First-principles data

Task: estimate the rev-vdW-DF2 result for H adatom on Ru(0001) precovered with 9.8 CO per nm² (periodic surface cell of 1.02 square nanometres).
Answer: shortest H–Ru bond length between adsorbate and surface 1.90 Å